Task: estimate the DFT-r2SCAN result for the RuAl(110)/O-terminated α-quartz SiO2(0001) coincidence interface with Mn substituted on Ru sites (solute replacing Ru, d = 2.4 Å from the interface plane, solute density 1/1.26 nm⁻², coincidence cell 10:6, twist 0°, ε(SiO2) = 1.1%, -1%) (remark: not checked against measurements; an idealized interface, with no sites tried inside the SiO2; the partner has distorted; the host has moments that may be an artifact; the interface was relaxed in a higher electronic state).
Answer: solute binding energy relative to a substitutional site in bulk RuAl, negative if bound -0.87 eV

Q: What does DFT-r2SCAN give for Ti substituting for Ru at the coincidence interface of RuAl(110) with Ta-terminated WC-type TaN(0001) (one solute atom per 1.51 nm², matched at 6:10 surface cells, rotated by 24.7°, TaN strained by 1.6% and -0.5%) (remark: not checked against measurements; an idealized interface, with no sites tried inside the TaN)?
A: The energy of the solute at its most stable segregation site minus that on a substitutional site in bulk RuAl is 0.08 eV.

Task: estimate the DFT-r2SCAN result for Al_Ru at the Σ5 (210)[001] STGB of CsCl-type RuAl (on an Ru site 0.5 Å from the boundary plane, one antisite atom per 1.19 nm²) (remark: not checked against measurements).
Answer: solute binding energy relative to a substitutional site in bulk RuAl, negative if bound 0.00 eV